{"compound": "monoclinic Ca2Ga3Al", "space_group": "Cm, no. 8", "method": "DFT (LDA)", "density of states within about 0.2 eV of the Fermi level [states/eV per atom]": 0.340}
{"compound": "tetragonal SnGe4C", "space_group": "I-4m2, no. 119", "system": "+0.75% biaxial strain in the (001) plane", "method": "MS2", "remark": "doubtful: the average over energy may be far from the value at the Fermi level itself, and can even change the other way", "density of states within about 0.2 eV of the Fermi level [states/eV per atom]": 0.177}
{"compound": "tetragonal TaWIr6", "space_group": "P4/mmm, no. 123", "method": "hybrid DFT (HSE06)", "remark": "doubtful: it includes the strain energy of another functional's geometry", "formation energy [eV/atom]": -0.61}
{"compound": "cubic Li12BiSb3", "space_group": "Pm-3m, no. 221", "method": "PBEsol+D3(BJ)", "remark": "doubtful: it includes the strain energy of another functional's geometry", "formation energy [eV/atom]": -0.67}